## diamond-cubic germanium, Be on a lattice site (Be_Ge), net charge -2 e
DFT (PBEsol) results
remark: from a small supercell, whose images affect the defect strongly; the host's gap nearly or wholly closes in this functional
Be–Ge bond-stretching stiffness for each of the 4 Ge atoms closest to Be: 5.4 eV/Å²